- YHOSe (P21/m), -1.5% biaxial strain in the (001) plane: PBEsol volume 16 Å³/atom